orthorhombic BiInCdMg (space group Pmmm) by HSE12s (remark: doubtful) → alloy formation enthalpy from the P4/mmm parent compounds Mg2InBi and Cd2InBi -19.04 meV/atom